DFT results

* (001)-oriented scheelite-type zirconium silicate surface, 10.6 Å slab: DFT-PBE ionization energy 7.37 eV
* CaCuP (space group P63/mmc), (11-20) surface, 8.1 Å film: DFT-PBE surface energy 1.03 J/m2
* boron arsenide (space group P6_3/mmc, #194), 2D form, 1-layer: HSE03 calculated band gap 1.07 eV; vs measured: bulk BAs (F-43m): band gap 1.8 eV (approximate value)
* (11-20)-oriented ordered AlP0.8As0.2 surface (space group R3m, #160), 7.9 Å slab: DFT-PBE ionization energy 5.65 eV
* tetrataenite (NiFe), (101) slab, 6.2 Å slab: DFT (LDA) (remark: doubtful: it includes the strain energy of another functional's geometry) surface energy 2.70 J/m2
* Zr2TaC3 (space group P-3m1, #164), neutral Zr on the Ta site (Zr_Ta), 24 atoms per supercell: DFT-r2SCAN average nearest-neighbor outward relaxation at the defect site 0.050 Å, largest displacement of a host atom 0.050 Å
* Hf2Zr2N3 (space group R3m, #160), neutral Hf vacancy (V_Hf) (3-fold site), -0.8% biaxial strain in the (0001) plane of the ordered structure, 28-atom supercell, referenced to the pure elements: DFT-PBEsol (remark: doubtful: it includes the strain energy of another functional's geometry) formation energy 3.24 eV
* (110)-oriented Ti2TaWN2 surface (space group P4mm, #99), 4.3 Å slab: DFT-PBEsol density of states N(E) averaged over approximately E_F ± 0.2 eV 0.759 states/eV per atom
* In3GaSe2S2 (space group R3m, #160), neutral In vacancy (V_In) (next to 1 Ga and 3 S), 32-atom host supercell, chemical potentials taken from the elemental phases: DFT (LDA) (remark: doubtful: it includes the strain energy of another functional's geometry) formation energy 3.47 eV
* AgC (space group P6_3/mmc, #194): DFT-PBEsol mean atomic volume 14.3 A^3/atom
* InGaAl2O6 (space group R3, #146): DFT-PBEsol Voigt–Reuss–Hill shear modulus 101.3 GPa, E_VRH 262.0 GPa, max. Γ phonon freq. (computed cell) 677.9 cm^-1, enthalpy of mixing ΔH_mix from the R32 end members GaAlO3 and InAlO3 3.945 meV per atom, Poisson's ratio (Voigt–Reuss–Hill average) 0.293, polycrystalline P-wave velocity 7.820 km/s
* GST124 (space group R-3m, #166): DFT-PBE density of states N(E) averaged over approximately E_F ± 0.4 eV 0.467 states/eV per atom
* BiSb7 (space group R3m), neutral Bi-on-Sb antisite (site 3 of 3), 32-atom cell: HSE03 calculated energy gap between occupied and unoccupied states 0.000 eV
* (100)-oriented ordered Hf0.5Ti0.5O2 surface (space group I-4m2, #119), 7.8 Å slab: DFT-r2SCAN (remark: doubtful: it includes the strain energy of another functional's geometry) surface energy 0.85 J/m2
* Pb3GeSn2 (space group Imm2, #44): DFT-PBEsol cell length a 4.658 Å, b-axis length 13.94 Å, unit cell dimension c 6.598 Å, density 7.221 g/cm3, mean NN distance 2.795 Å, shortest nearest-neighbor distance 2.734 Å
* (100)-oriented ordered W0.6Mo0.4 surface (space group C2/m, #12), 10.6 Å slab: DFT-PBE density of states N(E) averaged over approximately E_F ± 0.2 eV 0.714 states/eV per atom
* (101)-oriented CuAl2-type Zr2Ni surface, 4.0 Å slab: DFT (LDA) density of states N(E) averaged over approximately E_F ± 0.2 eV 1.262 states/eV per atom
* PdAg2, (001)-cut slab, approx. thickness: 9 Å, orientation: {110} (parent cubic basis), substitution: Li for outermost Ag: DFT (LDA) electronic density of states at the Fermi level N(E_F) 0.255 states/eV per atom
* WGeSi (space group I4mm, #107), Zn at the Ge position (Zn_Ge), 1 of 9 replaced: vdW-DF-cx (remark: doubtful: it includes the strain energy of another functional's geometry) substitution energy 0.30 eV
* (010)-oriented ordered Hf0.5Zr0.5Se2 surface (space group P2_1/m, #11), 5.9 Å slab: DFT-r2SCAN calculated band gap 0.85 eV
* ZrCoNiSi2 (space group I-4m2), (100) surface, 5.6 Å film: MACE-MPA-0 (machine-learned potential) surface energy 2.15 J/m2
* (010)-oriented FeCo2Pt3 surface (space group C2/m, #12), 3.8 Å slab: PET-OMat-S (machine-learned potential) surface energy 2.12 J/m2
* ordered Cd0.5Zn0.5O (space group P3m1, #156): DFT-r2SCAN calculated energy gap between occupied and unoccupied states 0.180 eV
* (100)-oriented Nb3Co8 surface (space group C2/m, #12), 8.0 Å slab: DFT-PBE surface energy 2.59 J/m2